First-principles data

Q: What does HSEsol give for Al2Co3Nb [P4/mmm] (under an applied pressure of 5 GPa)?
A: The mean density of states in a window of roughly ±0.2 eV centred on E_F is 0.299 states/eV per atom.

Q: What does HISS give for AlNi2Si2 [P-3m1]?
A: The mean atomic volume is 12 Å³/atom.

Task: estimate the rSCAN result for AlMn2 [I4/mcm] (remark: not the ground state; doubtful).
Answer: mean density of states in a window of roughly ±0.2 eV centred on E_F 1.105 states/eV per atom

Q: What does vdW-DF-cx give for BaMgAsBr [P4/nmm] (remark: doubtful)?
A: The hole conductivity effective mass (directional harmonic mean) is 1.568 m0.

Q: What does GGA-PBEsol give for NiPtMoTi [Pmmm] (remark: without LO-TO splitting)?
A: The highest-frequency Γ mode without LO–TO splitting is 302 cm^-1.

Task: estimate the SCAN result for RhKSe2 [R3m] (remark: doubtful: it includes the strain energy of another functional's geometry).
Answer: ΔE_f -0.9 eV atom⁻¹

Q: What does r2SCAN+SOC give for Hf2GaSb3 [P-4m2]?
A: The mean density of states in a window of roughly ±0.2 eV centred on E_F is 0.365 states/eV per atom.

Q: What does rev-vdW-DF2 give for V4NbZr [F-43m]?
A: The mean density of states in a window of roughly ±0.2 eV centred on E_F is 1.731 states/eV per atom.

Q: What does optPBE-vdW give for Ga6PdCe [P4/mmm]?
A: The ΔE_f is -0.5 eV atom⁻¹.

Task: estimate the HSE result for SnMgSe2 [P-3m1].
Answer: mean atomic volume 24 Å³/atom

Q: What does GGA-PBEsol give for Au6Nb2Ta [R-3m] (under an applied pressure of 2 GPa)?
A: The mean density of states in a window of roughly ±0.2 eV centred on E_F is 0.291 states/eV per atom.

Task: estimate the WC result for AlCaF6 [Fm-3m].
Answer: mean density of states in a window of roughly ±0.2 eV centred on E_F 1.401 states/eV per atom